First-principles data

With rev-vdW-DF2, we obtain for a 2D sheet of Ag2ReCl6 (R-3) (number of layers: 2) a mean NN distance of 2.414 Å, a thickness d from the bottommost to the topmost atom of 8.362 Å and an average interlayer spacing of 5.469 Å.
With PBEsol, we obtain for a (11-20) slab of 4H-zinc monosulfide (9.5 Å thin film) a mean NN distance of 2.274 Å, a film thickness (nucleus to nucleus) of 7.866 Å and a shortest interatomic distance of 2.231 Å.
With PBE, we obtain for a (100) slab of Te5Se (C2) (11.7 Å thin film) a mean NN distance of 2.739 Å, a film thickness (nucleus to nucleus) of 10.49 Å and a shortest interatomic distance of 2.626 Å.
Calculations on a (110) slab of ordered Hf0.5Ti0.5Si2 (F222) (8.5 Å thin film) with PBE yield a mean NN distance of 2.540 Å, a film thickness (nucleus to nucleus) of 7.723 Å and a shortest interatomic distance of 2.453 Å.